Calculated properties

Compound	Space group	Case	Functional	Shortest Ir–F bond length, q = +2 [angstrom]	Magnitude of the Ir displacement from its lattice site for defect charge +2 [angstrom]	Shortest Ir–F bond length, q = +1 [angstrom]	Magnitude of the Ir displacement from its lattice site for defect charge +1 [angstrom]	Shortest Ir–F bond length, q = 0 [angstrom]	Magnitude of the Ir displacement from its lattice site for defect charge 0 [angstrom]
rutile F$_2$Mg	P4$_2$/mnm	Ir on the Mg site ($\mathrm{Ir_{Mg}}$)	r²SCAN	1.95	0.01	2.01	0.02	2.05	0.00